PBEsol run on scandium indium aluminum nitride (Sc4InAlN6) (C2/m) finished: hole effective mass m_h* harmonically averaged over directions = 0.493 m0, modulus of rigidity (Hill average) = 142.4 GPa, aggregate Young's modulus Y (VRH) = 348.7 GPa, Voigt-Reuss-Hill Poisson ratio ν_VRH = 0.224, polycrystalline longitudinal elastic wave velocity v_l = 8.834 km/s
rev-vdW-DF2 run on ScHBrI (R3m) finished: hole effective mass m_h* harmonically averaged over directions = 0.844 m0